Simulation summary

- CuPdSrSi2 (space group No. 119): r2SCAN meta-GGA bulk modulus 98 GPa
- MoSr3N4 (space group No. 61): r2SCAN meta-GGA bulk modulus 68 GPa
- Cu3AsS4 (space group Pmn21): r2SCAN meta-GGA bulk modulus 82 GPa
- CaTeO4 (space group No. 60): r2SCAN meta-GGA bulk modulus 95 GPa